Simulation summary

crystal & symmetry & case & functional & remark & result & measured \\
\hline
La$_{2}$MgO$_{2}$ & I4/mmm, no. 139 & - & r2SCAN meta-GGA & - & ⟨γ⟩_Wulff 0.62 J m⁻²; flatness of the Wulff construction 1.17; Wulff shape elongation 1; sphericity of the Wulff shape 0.91; formation energy of a 5-nanometer particle -2.327 eV per atom & - \\
Li$_{6}$MgTe$_{4}$ & Cmcm, no. 63 & (1 1 0) slab, against: InP & HSE06, as a correction to r²SCAN+rVV10 & from the mean of two faces 0.5 eV apart & HSE06 ionisation potential (IP) 5.26 eV; E$_{vac}$ − E$_{C}$ (HSE06) 2.02 eV & - \\
La$_{4}$Y$_{26}$HgN$_{30}$ & Pmmm, no. 47 & - & r2SCAN meta-GGA & - & mass density 5.92 g/cc; E$_{compound}$ − E$_{competing}$ phases 33 meV/atom; crystal binding energy relative to isolated atoms 6.21 eV per atom; N(E$_{F}$) 0.07 per eV per atom & - \\
ZnBe$_{3}$Se$_{4}$ & Pmn2$_{1}$, no. 31 & (1 0 0) slab & r²SCAN+rVV10 & - & E$_{surf}$ 0.60 J m⁻² & - \\
Nd3Au3Sb4 & I-43d & - & r2SCAN meta-GGA & - & shear modulus 42 GPa; E 108 GPa & - \\
CaHf$_{3}$N$_{4}$ & Pm-3m, no. 221 & - & r²SCAN+rVV10 & - & γ (most stable face and termination) 1.41 J m⁻²; Φ (lowest-energy face, lowest-energy termination) 2.03 eV & - \\
Ba$_{6}$Ti$_{4}$O$_{13}$(O$_{2}$) & P4/nmm, no. 129 & - & r²SCAN+U+rVV10 & - & atomic volume 14.1 Å3/atom & - \\
AgCN & R3m & - & r²SCAN+rVV10 & - & mass density 4.43 g/cc; E$_{compound}$ − E$_{competing}$ phases 507 meV/atom; crystal binding energy relative to isolated atoms 4.73 eV per atom & density = 3.95 g/cm³ (given as specific gravity) \\
ScPd$_{5}$Si & P4/mmm, no. 123 & (1 1 2) slab & RPBE & on (112), nearest to Pd and Sc & RPBE energy barrier for dissociative chemisorption of CO$_{2}$(g) 0.61 eV; activation barrier E$_{a}$ for CO$_{2}$(ads) dissociation calculated with the RPBE functional 0.85 eV; RPBE transition-state energy for CO$_{2}$ dissociation 0.61 eV; E$_{ads}$(dissociated CO$_{2}$, adjacent fragments, RPBE) -0.33 eV & - \\
TiV$_{2}$Ru$_{2}$ & I4/mmm, no. 139 & (2 1 5) slab & r2SCAN meta-GGA & - & E$_{surf}$ 2.97 J m⁻² & - \\
Ga$_{3}$BSe$_{6}$ & P31m, no. 157 & - & r²SCAN+rVV10 & - & ΔH$_{f}$ -0.48 eV per atom & - \\
Sr4Bi2O9 & P21/c & - & HSE06 hybrid DFT & - & computed lowest direct bandgap 2.15 eV; computed fundamental gap including spin–orbit effects 2.15 eV & - \\
Ca$_{7}$AgW$_{8}$O$_{32}$ & P-4, no. 81 & - & r²SCAN+U+rVV10 & the magnetic order is undecided & largest atomic magnetic moment 0.44 Bohr magnetons; saturation magnetic polarisation J$_{s}$ 0.02 T; energy by which FM order is favored over the best competing order 0.0 meV per magnetic atom & - \\
Ti$_{5}$Re$_{3}$Ru & P3m1, no. 156 & - & r2SCAN meta-GGA & - & ΔH$_{f}$ -0.52 eV per atom & - \\
BaPb9W10O40 & I-4 & (211) surface & r2SCAN meta-GGA & - & E$_{surf}$ 0.36 J m⁻² & - \\
ordered Hf$_{0.75}$Zr$_{0.25}$O$_{2}$ & I-42m, no. 121 & - & HSE06 hybrid DFT & - & computed energy band gap 6.15 eV & - \\
La$_{10}$O$_{10}$TeSe$_{4}$ & P-3m1, no. 164 & (01-15) slab & r2SCAN meta-GGA & - & E$_{surf}$ 0.53 J m⁻² & - \\
HfGe$_{2}$F$_{8}$ & C2/m, no. 12 & - & HSE06 hybrid DFT & - & computed lowest direct bandgap 6.21 eV & - \\
ordered Ba$_{1.5}$Sr$_{0.5}$C$_{3}$ & Pm, no. 6 & (2 1 1) slab & r²SCAN+rVV10 & - & E$_{surf}$ 0.77 J m⁻² & - \\
Co$_{3}$Ni$_{2}$Pt & C2, no. 5 & double counting: fixed, kelvin: 600 & r²SCAN+DMFT at 600 K with a fixed double counting, paramagnetic & - & PM-state E$_{gap}$ (DMFT) 0.0 eV & - \\
Fe$_{15}$Rh$_{8}$B$_{6}$ & Fm-3m, no. 225 & (1 0 0) slab & r2SCAN meta-GGA & - & E$_{surf}$ 2.40 J m⁻² & - \\
Mg$_{2}$TlSn$_{2}$As$_{5}$ & C2, no. 5 & (1 2 3) slab & r2SCAN meta-GGA & - & E$_{surf}$ 0.61 J m⁻² & - \\
BaAg$_{2}$GeS$_{4}$ & I-42m, no. 121 & - & HSE06 hybrid DFT & - & computed energy band gap 1.70 eV & band gap = 2.02 eV (tetragonal) \\
beta-TeO$_{2}$ & - & - & r²SCAN+D4 & - & B$_{0}$ 35 GPa & bulk modulus = 51.3 GPa (orthorhombic) \\
Cu2ScO4 & C2/c & - & r²SCAN+U & - & largest atomic magnetic moment 0.63 Bohr magnetons; saturation magnetic polarisation J$_{s}$ 0.00 T; energy by which FM order is favored over the best competing order -5 meV per magnetic atom & - \\
Pt$_{4}$Ge$_{3}$Te$_{5}$ & P1, no. 1 & nonmagnetic calculation & r²SCAN+rVV10 & - & atomic volume 21.6 Å3/atom & - \\
Zr$_{4}$Ru$_{3}$Si & Im-3m, no. 229 & - & r2SCAN meta-GGA & - & computed energy band gap 0.00 eV & - \\
Mg2As2O7 & C2/c & - & an optimally tuned hybrid with spin-orbit coupling & - & computed energy band gap 7.11 eV & - \\
ThSiSeS$_{3}$ & C2, no. 5 & - & r2SCAN meta-GGA & - & mass density 4.82 g/cc; E$_{compound}$ − E$_{competing}$ phases 68 meV/atom; crystal binding energy relative to isolated atoms 5.09 eV per atom & - \\
Sc$_{2}$CoNi$_{2}$Si & C2/m, no. 12 & - & r2SCAN meta-GGA & - & magnetic moment 0.00 Bohr magnetons per atom & - \\
NaPd5 & P6/mmm & - & r2SCAN meta-GGA & - & atomic volume 17.6 Å3/atom & - \\
Zn$_{3}$Rh$_{2}$SnO$_{8}$ & C2/m, no. 12 & - & r2SCAN meta-GGA & - & mass density 6.82 g/cc; crystal binding energy relative to isolated atoms 4.38 eV per atom & - \\